| Crystal | Case | Functional | Remark | Result |
|---|---|---|---|---|
| monoclinic HfO<sub>2</sub> of space group P21/c doped with Gd at a 3.12% cation-site fraction and F at a 1.56% anion-site fraction | fully relaxed, single Hf<sub>31</sub>GdO<sub>63</sub>F SQS | HSE06 | - | ⟨ε^S⟩, static relative permittivity 16.9; lowest principal static κ at fixed strain 14.3; intermediate principal component of the static permittivity tensor (clamped) 17.5; maximum principal static dielectric constant, strain-clamped 19.0 |
| rutile TiO2 with 2 Al for Ti and 1 O vacancy in 16 formula units | lowest arrangement found, (101) film clamped to the lattice of MoO2, space group P1, the ideal rutile cell's axes, single domain at 0 K and fixed strain | r2SCAN+rVV10 with PBEsol's Born charges and ε∞ | this method missed its lab check; the rutile cell can't hold a distortion that may lower it; for one orientation of the dopants; the cell is polar, so this may be a frozen ferroelectric's response; undoped rutile TiO2 comes out much too soft | orientationally averaged static dielectric constant 124; static relative permittivity along the film normal 105; static k-value in the a direction 112; b-axis static dielectric constant 134; static permittivity ε<sub>c</sub> 126 |
| P21/c ZrO<sub>2</sub> with 6.25% of the cations replaced by Sr, charge-balanced by O vacancies at 3.12% site concentration | polar-phase (001) in-plane lattice, ε<sub>∥</sub> = -2%, this phase in its lowest-energy epitaxial orientation, single quasirandom Zr<sub>30</sub>Sr<sub>2</sub>O<sub>62</sub> supercell | PBEsol | not checked against measurements | ⟨ε^S⟩, static relative permittivity 20.6; ε<sub>⊥</sub> at constant strain (long axis ∥ film normal, twofold axis in the film plane) 17.7; direction-averaged optical permittivity 5.20; lowest principal static κ at fixed strain 17.7; intermediate principal component of the static permittivity tensor (clamped) 20.9; maximum principal static dielectric constant, strain-clamped 23.4 |
| Er-doped, O-deficient tetragonal Hf<sub>0.5</sub>Zr<sub>0.5</sub>O<sub>2</sub> (P42/nmc) with Er on 6.25% of cation sites and compensating vacancies on 1.56% of O sites | polar-phase (111) in-plane lattice, ε<sub>∥</sub> = -2%, this phase in its lowest-energy epitaxial orientation, single quasirandom Hf<sub>15</sub>Zr<sub>15</sub>Er<sub>2</sub>O<sub>63</sub> supercell | LDA | the same calculation in r2SCAN+rVV10 missed its lab check | ⟨ε^S⟩, static relative permittivity 34.4; out-of-plane static dielectric constant (constant strain, fourfold axis ~55° from the surface normal) 40.9; lowest principal static κ at fixed strain 21.7; intermediate principal component of the static permittivity tensor (clamped) 32.8; maximum principal static dielectric constant, strain-clamped 48.6 |
| MgO/BeO superlattice (rock salt, (001) orientation) | 2 and 1 cation planes in turn, stress-free, space group Cmc21, pseudocubic axes a ≤ b, single domain at 0 K and fixed strain | LDA | not checked against measurements; the rock-salt cell is probably only metastable; functionals give different forms of the rock-salt cell; functionals disagree over twofold along one direction; functionals give different space groups; r2SCAN+rVV10 misses the rise in permittivity seen in real (Be,Mg)O films | orientationally averaged static dielectric constant 18.2; static ε<sub>r</sub> normal to the layers 33.8; static k-value in the a direction 10.4; b-axis static dielectric constant 10.5; static permittivity ε<sub>c</sub> 33.8 |
| Ti-doped tetragonal HfO<sub>2</sub> (P42/nmc) with 12.5% of the cation sites substituted | polar-phase (001) in-plane lattice, ε<sub>∥</sub> = 0%, this phase in its lowest-energy epitaxial orientation, single quasirandom Hf<sub>28</sub>Ti<sub>4</sub>O<sub>64</sub> supercell | LDA | the same calculation in r2SCAN+rVV10 missed its lab check; the tetragonal cell is distorted, and is tetragonal only on average | ⟨ε^S⟩, static relative permittivity 35.7; static permittivity normal to the film at fixed strain, with its fourfold axis in the film's plane 44.7; lowest principal static κ at fixed strain 19.8; intermediate principal component of the static permittivity tensor (clamped) 42.5; maximum principal static dielectric constant, strain-clamped 44.8 |
| polar o-ZrO<sub>2</sub> with 3.12% of the cations replaced by Ca and 1.56% of the O sites left vacant as compensation | (001) film, 0% epitaxial strain, one Zr<sub>31</sub>CaO<sub>63</sub> SQS supercell | LDA | not checked against measurements | ⟨ε^S⟩, static relative permittivity 24.7; out-of-plane static dielectric constant at fixed strain 26.8; direction-averaged optical permittivity 5.42; low-frequency dielectric constant along [100], the long axis, at constant strain 21.1; static dielectric constant along b at fixed strain 26.1; clamped static relative permittivity along the polar axis c 26.8 |
| Ni-doped, O-deficient tetragonal Hf<sub>0.5</sub>Zr<sub>0.5</sub>O<sub>2</sub> (P42/nmc) with Ni on 6.25% of cation sites and compensating vacancies on 3.12% of O sites | fully relaxed, single Hf<sub>15</sub>Zr<sub>15</sub>Ni<sub>2</sub>O<sub>62</sub> SQS | HSE06 | the same calculation in r2SCAN+rVV10 missed its lab check; the tetragonal cell is distorted, and is tetragonal only on average | ⟨ε^S⟩, static relative permittivity 30.4; lowest principal static κ at fixed strain 19.5; intermediate principal component of the static permittivity tensor (clamped) 29.4; maximum principal static dielectric constant, strain-clamped 42.3 |
| monoclinic (P21/c) Hf0.5Zr0.5O2 with Mg on 3.12% of the cation sites and compensating vacancies on 1.56% of the O sites | clamped to the polar phase's (111) plane at +2% biaxial strain, in its own lowest orientation, one quasi-random Zr16Hf15MgO63 cell | PBEsol | not checked against measurements | ⟨ε^S⟩, static relative permittivity 20.4; strain-clamped static relative permittivity normal to the film, long axis at about 55° and twofold axis at about 55° to the normal, which lies in the obtuse angle 21.3; direction-averaged optical permittivity 5.22; lowest principal static κ at fixed strain 17.0; intermediate principal component of the static permittivity tensor (clamped) 21.6; maximum principal static dielectric constant, strain-clamped 22.4 |
| tetragonal (P42/nmc) ZrO2 with Gd on 12.5% of the cation sites, Si on 6.25% of the cation sites and compensating vacancies on 3.12% of the O sites | stress-free, one quasi-random Zr26Gd4Si2O62 cell | r2SCAN+rVV10 | this method missed its lab check; the tetragonal cell is distorted, and is tetragonal only on average | ⟨ε^S⟩, static relative permittivity 30.6; lowest principal static κ at fixed strain 25.0; intermediate principal component of the static permittivity tensor (clamped) 32.6; maximum principal static dielectric constant, strain-clamped 34.3 |
| rutile cell of 8 TiO<sub>2</sub> formula units in which hafnium replaces 1 of the titanium atoms | (001) film at +2% biaxial strain, space group C2, the ideal rutile cell's axes a ≤ b, single domain at 0 K and fixed strain | LDA | the same calculation in r2SCAN+rVV10 missed its lab check; functionals disagree on how polar it is; the cell is polar, so this may be a frozen ferroelectric's response; undoped rutile TiO2 comes out much too soft | orientationally averaged static dielectric constant 280; static relative permittivity along the film normal 210; static k-value in the a direction 316; b-axis static dielectric constant 316; static permittivity ε<sub>c</sub> 210 |
| perovskite polymorph of SrTiO<sub>3</sub> | (001) thin film, -1% in-plane biaxial strain, I4cm, pseudocubic setting with a ≤ b, single domain, clamped cell, 0 K | PBEsol | the same calculation in r2SCAN+rVV10 missed its lab check; functionals disagree over twofold along one direction; functionals disagree on how polar it is; the cell is polar, so this may be a frozen ferroelectric's response; omits the quantum motion that keeps real SrTiO3 non-polar | orientationally averaged static dielectric constant 296; static relative permittivity along the film normal 98.2; static k-value in the a direction 390; b-axis static dielectric constant 401; static permittivity ε<sub>c</sub> 98.2 |
| tetragonal (P42/nmc) ZrO<sub>2</sub> co-doped with Y on 12.5% and Ti on 6.25% of the cation sites, with compensating vacancies on 3.12% of the O sites | fully relaxed, single Zr<sub>26</sub>Y<sub>4</sub>Ti<sub>2</sub>O<sub>62</sub> SQS | r²SCAN | the same calculation in r2SCAN+rVV10 missed its lab check; the tetragonal cell is distorted, and is tetragonal only on average; the cell is held, and may deform if free | ⟨ε^S⟩, static relative permittivity 35.5; lowest principal static κ at fixed strain 25.8; intermediate principal component of the static permittivity tensor (clamped) 39.2; maximum principal static dielectric constant, strain-clamped 41.4 |
| Ruddlesden-Popper Ca2TiO4 | (001) film at +2% biaxial strain, space group P42/ncm, the ideal Ruddlesden-Popper cell's axes a ≤ b, single domain at 0 K and fixed strain | PBEsol | the same calculation in r2SCAN+rVV10 missed its lab check | orientationally averaged static dielectric constant 221; static relative permittivity along the film normal 18.4; static k-value in the a direction 322; b-axis static dielectric constant 322; static permittivity ε<sub>c</sub> 18.4 |
| P21/c ZrO<sub>2</sub> with 6.25% of the cations replaced by Pr, charge-balanced by O vacancies at 1.56% site concentration | fully relaxed, single Zr<sub>30</sub>Pr<sub>2</sub>O<sub>63</sub> SQS | LDA | - | ⟨ε^S⟩, static relative permittivity 19.9; lowest principal static κ at fixed strain 16.4; intermediate principal component of the static permittivity tensor (clamped) 20.7; maximum principal static dielectric constant, strain-clamped 22.5 |
| tetragonal (P42/nmc) ZrO2 with Co on 3.12% of the cation sites and compensating vacancies on 1.56% of the O sites | stress-free, one quasi-random Zr31CoO63 cell | HSE06 | the same calculation in r2SCAN+rVV10 missed its lab check | ⟨ε^S⟩, static relative permittivity 52.4; lowest principal static κ at fixed strain 19.2; intermediate principal component of the static permittivity tensor (clamped) 66.5; maximum principal static dielectric constant, strain-clamped 71.5 |